First-principles data

## orthorhombic Bi2Se3 in Pnma, no spin
r2SCAN+rVV10 results
energy of formation: -0.4 eV per atom
experiment: Bi2Se3 (R-3m): formation enthalpy -145.5 kJ/mol (298.15 K, selected average of experimental determinations)

## V3Sb4 in Fmmm
r2SCAN+rVV10 results
energy of formation: -0.2 eV per atom